DFT results

When interstitial Pd in ScAl7N8 (space group Cm) (an ordered alloy) is calculated with HSE06 (remark: a lower state may be missing; a charge may not be stable; a further charge may be stable; this method missed its lab check), the lowest stable defect charge state is -2 e.